Calculated properties

According to r²SCAN+D3(BJ)-ATM, RhSrKH6 [No. 216] has an effective mass of electrons of 0.59 m₀. According to DFT-HSE06, Ag replacing Pt (10-fold site) in Pt2MoSi3 [No. 26] (1 in 8) has a substitutional energy of 2.64 eV. According to DFT-HSE06, Cu2LaF6 (010) [No. 12] (4.1 Å film) has a net spin moment of 0.11 μB/atom. At the DFT-r2SCAN level, Rb2AgNiF6 [Fm-3m] shows a calculated Eg of 0.00 eV. At the DFT-PBEsol level, BaMg2Ag2Ga2 [R-3m] shows an average DOS within approximately ±0.2 eV of the Fermi level of 0.555 states/eV per atom. According to DFT (LDA), BiInCuCo (010) [No. 26] (16.4 Å film) has an average DOS within approximately ±0.2 eV of the Fermi level of 0.798 states/eV per atom. According to MACE-MPA-0 (machine-learned potential), Al2NiLu [No. 63] has a formation energy per atom of -0.66 eV atom⁻¹. According to WC, Mg6SeSTe4 [No. 8] has a directionally averaged hole effective mass (harmonic mean) of 0.726 m₀. According to DFT-PBEsol, Cu4MnSc5 (110) [No. 123] (9.0 Å film) has a net spin moment of 0.20 μB/atom. At the HSE03 level, In3GdYb2 [No. 164] shows an average DOS within approximately ±0.4 eV of the Fermi level of 0.454 states/eV per atom, a spin polarisation of the electronic states near the Fermi level of 2.73 % and a maximum atom-resolved spin moment of 7.182 μ_B. According to r²SCAN+D3(BJ), Al replacing Ge in Ga2Ge2O7 [No. 12] (1 in 6) (remark: doubtful: the cell isn't fully relaxed) has a M_tot per cell of 1 μ_B and a maximum atom-resolved spin moment of 0.599 μ_B. According to DFT-HSE06, Zn3CdS2Se2 (010) [No. 8] (7.9 Å film) has a mean NN distance of 2.352 Å, a z_max − z_min of the slab's atomic positions of 6.553 Å and a shortest interatomic distance of 2.267 Å. At the PET-OMat-S (machine-learned potential) level, a neutral P vacancy in Fe2EuP2 [No. 139] (25-atom cell, from the pure elements) shows a defect formation energy of 4.09 eV. At the DFT-PBEsol level, Ni substituting for Fe in FeCo7 [Fm-3m] (1 in 4) shows a lattice constant a of 6.954 Å, a mean dopant–neighbour distance over the 12 closest atoms of 2.447 Å and a change in average atomic volume of -0.267 %. According to DFT-PBEsol, Sc4AsSe3 (100) [No. 139] (5.4 Å film) has an E_surf of 0.53 J m-2. At the DFT-r2SCAN level, Co2Cu2In3Sb3 (11-20) [No. 156] (8.3 Å film) (remark: doubtful: it includes the strain energy of another functional's geometry) shows an E_surf of 0.86 J m-2. According to DFT-HSE06, the (111) surface of Sc6Al2O [Fm-3m] (10.1 Å film) has an E_vac − EF of 3.84 eV. At the DFT (LDA) level, Cu replacing Al (site 2 of 2) in rhombohedral Al4C3 (1 in 16) (remark: doubtful) shows a M_tot per cell of 0.353 μ_B and a maximum atom-resolved spin moment of 0.059 μ_B. According to SCAN, Pt replacing Ir in Sn2Ir [No. 225] (1 in 8) (remark: doubtful: it includes the strain energy of another functional's geometry) has a substitutional energy of -0.82 eV. At the optPBE-vdW level, a neutral La vacancy (next to 1 As, 2 Ge and 3 S) in La4GeAsS2 [No. 10] (32-atom cell, from the pure elements) (remark: doubtful: it includes the strain energy of another functional's geometry) shows a defect formation energy of 4.30 eV. At the DFT-r2SCAN level, Al replacing Sn (next to 1 Ge and 3 Sn) in Sn3Ge7Si2 [No. 156] (1 in 9) shows a lattice constant a of 4.087 Å, a lattice parameter c of 20.62 Å, a mean dopant–neighbour distance over the 4 closest atoms of 2.562 Å and a change in average atomic volume of -1.436 %. According to r²SCAN+rVV10, Cr2Ga2Se3S3 [Cm] has a formation energy per atom of -0.87 eV atom⁻¹. At the optB88-vdW level, MoNaF6 [No. 225] shows a net spin moment of 0.12 μB/atom. According to DFT-PBEsol, the neutral B self-interstitial in CrZrB [No. 129] (24-atom cell) has an average DOS within approximately ±0.4 eV of the Fermi level of 0.519 states/eV per atom.